r2SCAN+rVV10 predicts that initially bare β-Si3N4(10-10), after replacing 4.5 N per nm² by 3 F each (1.32 nm² cell) (remark: a rebuilt layer, which a real surface needn't reach) has a valence band edge of the top half of the slab, referenced to the vacuum level of -7.95 eV and an E_CBM − E_vac for the slab's top half of -3.04 eV.

r2SCAN+rVV10 predicts that rearranged bare monoclinic HfO2(001) after adsorption of 0.9 HF/nm² (simulation cell with a 1.05 nm² cross-section parallel to the surface) has a valence band edge of the top half of the slab, referenced to the vacuum level of -8.05 eV and an E_CBM − E_vac for the slab's top half of -3.17 eV.

r2SCAN+rVV10 predicts that Al2O3 (amorphous, OH-terminated, rearranged) with F substituted for OH at an areal density of 3.6 nm⁻² (simulation cell with a 1.11 nm² cross-section parallel to the surface) (remark: a rebuilt layer, which a real surface needn't reach; one patch of a glass that a learned potential made) has a valence band edge of the top half of the slab, referenced to the vacuum level of -7.06 eV and an E_CBM − E_vac for the slab's top half of -2.69 eV.

HSE06//r2SCAN+rVV10 gives AlN(10-10), with one OH on each top Al and one H on each top N, after adsorbing 2.2 HCl per nm² (simulation cell with a 0.93 nm² cross-section parallel to the surface) (remark: a rebuilt layer, which a real surface needn't reach; the starting surface has a lower form) a valence band edge of the top half of the slab, referenced to the vacuum level of -8.47 eV and an E_CBM − E_vac for the slab's top half of -2.63 eV.